Computed values

Q: What does DFT-r2SCAN give for an In atom (bonded to 5 O at 2.04 to 2.35 Å) in low-density amorphous structure of InGaZnO4 at 5.24 grams per cubic centimetre (undefected host, quenched structure no. 7) (remark: such values missed their lab check, which had only other elements; a learned potential made the glass)?
A: The ¹¹⁵In nuclear quadrupole coupling constant (C_Q) is 236 MHz and the EFG tensor asymmetry is 0.52.